Crystal	Symmetry	Method	Shear modulus [GPa]	Young's modulus [GPa]
tetragonal Mn2Fe3Rh3	P-4m2, No. 115	DFT (r2SCAN)	56	151
tetragonal BiIn3Te4	I4/mmm, No. 139	r2SCAN+rVV10	14	39
monoclinic LiMg2Bi2	C2/m, No. 12	r2SCAN+rVV10	16	39
orthorhombic ScCoB2	Cmcm, No. 63	DFT (r2SCAN)	153	370
triclinic ZrNbO3N	P-1, No. 2	DFT (r2SCAN)	104	271
cubic Cu4AgSn	F-43m, No. 216	DFT (r2SCAN)	34	94
rhombohedral HfTi3RhIr3GeSb3	R3m, No. 160	DFT (r2SCAN)	56	151
monoclinic MgBeTi2V2O8	P21, No. 4	r2SCAN+U	77	200
tetragonal Mg4Cd3ZnTe8	P-4, No. 81	r2SCAN+rVV10	14	38
monoclinic Ca3La7Ce3N13	Cm, No. 8	DFT (r2SCAN)	56	145
tetragonal Li4Ta4Co4NiGe5	I-4, No. 82	DFT (r2SCAN)	95	237
Li3Mn5Ni5Ge5	Pmmn	DFT (r2SCAN)	44	116
tetragonal ScHfCu4	P4/mmm, No. 123	DFT (PBEsol)	44	118
trigonal Zn3Si4H4Br6	P-3m1, No. 164	r2SCAN+rVV10	14	36
cubic Lu3Ga5O12	Ia-3d, No. 230	r2SCAN+rVV10	93	240
trigonal In3AsTe2	P-3m1, No. 164	r2SCAN+rVV10	29	75